LaMg4Ca3 [P4/mmm, no. 123] by r2SCAN+rVV10 => density of states within about 0.4 eV of the Fermi level 0.893 states/eV per atom
CaTi2IrO8 [Cmmm] by LAK => density of states within about 0.4 eV of the Fermi level 0.409 states/eV per atom
Ni8Au3 [C2/m] by PBEsol => density of states within about 0.4 eV of the Fermi level 1.462 states/eV per atom, spin polarisation near the Fermi level -55.06 %, largest spin moment on one atom 0.631 μB
Pt2NbMg [P4/mmm, no. 123], neutral niobium on the magnesium site, 32-atom cell by vdW-DF3-opt2 => density of states within about 0.4 eV of the Fermi level 0.566 states/eV per atom